{"formula": "LaCO", "sg": "C2/m", "case": "(010) surface, 7.9 Å film", "xc": "LDA", "remark": "doubtful: it includes the strain energy of another functional's geometry", "specific surface energy [J/m2]": 0.95}